Simulation summary

cubic LuNiP(110) surface in F-43m, film thickness 8.2 Å by PBEsol → nearest-neighbor distance averaged over all atoms 2.379 Å, slab thickness d between the centres of the outermost atoms 6.681 Å, minimum interatomic distance 2.297 Å
monoclinic Sc5InN6(100) surface in C2/m, film thickness 13.7 Å by PBE → nearest-neighbor distance averaged over all atoms 2.230 Å, slab thickness d between the centres of the outermost atoms 11.49 Å, minimum interatomic distance 2.203 Å
Ga2AlP3 in P3m1, (11-20) surface, 5.7 Å film by LDA → nearest-neighbor distance averaged over all atoms 2.320 Å, slab thickness d between the centres of the outermost atoms 4.230 Å, minimum interatomic distance 2.299 Å
NbW in Cmmm, (010) surface, 15.9 Å film by PBE → nearest-neighbor distance averaged over all atoms 2.762 Å, slab thickness d between the centres of the outermost atoms 13.72 Å, minimum interatomic distance 2.684 Å
Hf2CO in R-3m, (10-10) surface, 3.8 Å film by PBE → nearest-neighbor distance averaged over all atoms 2.161 Å, slab thickness d between the centres of the outermost atoms 3.572 Å, minimum interatomic distance 2.119 Å
rocksalt tin telluride(110) surface in Fm-3m, film thickness 13.6 Å by PBE → nearest-neighbor distance averaged over all atoms 3.016 Å, slab thickness d between the centres of the outermost atoms 11.56 Å, minimum interatomic distance 3.004 Å
rhombohedral CdCl2 (cadmium chloride) in R-3m, 2D form, 3L by PBE+D3(BJ) → nearest-neighbor distance averaged over all atoms 2.649 Å, vertical distance between the top and bottom atoms 14.68 Å, avg. interlayer spacing 5.887 Å
NiAs-type chromium antimonide(11-20) surface, film thickness 3.9 Å by PBEsol → nearest-neighbor distance averaged over all atoms 2.664 Å, slab thickness d between the centres of the outermost atoms 2.915 Å, minimum interatomic distance 2.664 Å
cubic WFe2Al(110) surface in Fm-3m, film thickness 8.3 Å by PBE (remark: not the ground state) → nearest-neighbor distance averaged over all atoms 2.459 Å, slab thickness d between the centres of the outermost atoms 6.548 Å, minimum interatomic distance 2.423 Å
HfVSi4 in Amm2, (010) surface, 3.6 Å film by PBE → nearest-neighbor distance averaged over all atoms 2.456 Å, slab thickness d between the centres of the outermost atoms 3.217 Å, minimum interatomic distance 2.363 Å
Ag, (001) film, about 10 Å thick, with Au for the outermost Ag by PBE → nearest-neighbor distance averaged over all atoms 2.916 Å, vertical distance between the top and bottom atoms 8.254 Å, first-neighbor distance from a substitutional site to the film's host atoms 2.911 Å
MnP-type platinum silicide(010) surface, film thickness 3.6 Å by PBEsol → nearest-neighbor distance averaged over all atoms 2.418 Å, slab thickness d between the centres of the outermost atoms 2.624 Å, minimum interatomic distance 2.418 Å